compound & symmetry & system & functional & remark & result \\
\hline
NbCr2C2N & Amm2 & - & PET-OMat-S (machine-learned potential) & - & lowest optical-branch frequency at the BZ center (negative for an imaginary mode) 268.7 cm-1 \\
ordered In0.5Ga0.5P0.5As0.5 & Pm & - & HSE06 & doubtful: it includes the strain energy of another functional's geometry & formation enthalpy -0.39 eV per atom \\
kawazulite (Bi2Te2Se) & - & - & rVV10 & - & lowest optical-branch frequency at the BZ center (negative for an imaginary mode) 36.74 cm-1 \\
hcp Ag & - & +0.75% shear strain between [11-20] and [0001] & PBEsol & - & lowest optical-branch frequency at the BZ center (negative for an imaginary mode) 68.56 cm-1 \\
BaCa2S3 & P-3m1 & - & PBEsol on HSE06 bands + spin-orbit coupling & - & isotropic average of the electron mobility at T = 300 K 51.30 cm2/V·s; basal-plane electron mobility at 300 K 52.66 cm2/V·s; 300 K electron mobility along the crystallographic c-axis 48.58 cm2/V·s \\
ordered Cs0.25Rb0.75Br0.75I0.25 & Amm2 & - & r2SCAN+D3(BJ)-ATM & doubtful: it includes the strain energy of another functional's geometry & formation enthalpy -2.08 eV per atom \\
Ra2LaMoO6 & Fm-3m & - & r2SCAN & - & B0 134 GPa \\
ordered In0.75Ga0.25Se0.5S0.5 & Cm & at 1.5 GPa & PET-OMAD-S+D3(BJ) (machine-learned potential) & doubtful: it relaxed to a cell whose proportions differ from the given one's by over 8%; without LO-TO splitting & highest phonon wavenumber at q = 0 (without LO–TO splitting) 297 cm-1 \\
YAgAu2 & P4/mmm & - & TM & - & atomic volume 19.8 Å^3/atom \\
ordered Ba0.5Ca0.5F2 & I41/amd & - & PBEsol & - & Hill shear modulus 27.69 GPa; aggregate Young's modulus Y (VRH) 73.57 GPa; elastic constant C11 122.8 GPa; elastic constant C12 54.07 GPa; elastic constant C13 44.75 GPa \\
KZn2InSe4 & I222 & - & evGW0@r2SCAN & - & calculated bandgap energy 3.01 eV \\
ordered CdS0.2Se0.2Te0.6 & R3m & +1.6% uniaxial strain along [0001], other dimensions held & HSE06 & - & average nearest-neighbor distance 2.713 Å; min. Se–1NN distance 2.675 Å; largest Se–ligand distance in the first coordination shell 2.722 Å \\